With DFT-PBEsol, we obtain for ZrIr5P [P4/mmm] an average volume per atom of 15 A^3/atom.
With DFT-PBEsol, we obtain for ZrTiAs2 [P-3m1] an average volume per atom of 18 A^3/atom.
Calculations on ordered Ga₀.₆₂₅Al₀.₃₇₅As [R3m] with DFT-r2SCAN yield an average volume per atom of 23 A^3/atom.
With DFT-r2SCAN, we obtain for ZrNbN2 [P-6] an average volume per atom of 12 A^3/atom.